First-principles data

[rev-vdW-DF2] CH2CO* → CH2C* + O* on Ru(10-15): C-O distance in the transition state (breaking bond) = 1.76 Å, magnitude of the transition state's imaginary frequency (rigid slab) = 494 cm-1, net Bader charge on the adsorbate in the transition state = -1.09 e, zero-point correction to the forward barrier = -0.06 eV
[rev-vdW-DF2] dissociation step *COOH → *CO + *OH on the (110) facet of Mo: C-O distance in the transition state (breaking bond) = 1.84 Å, magnitude of the transition state's imaginary frequency (rigid slab) = 381 cm-1, net Bader charge on the adsorbate in the transition state = -1.23 e, zero-point correction to the forward barrier = -0.06 eV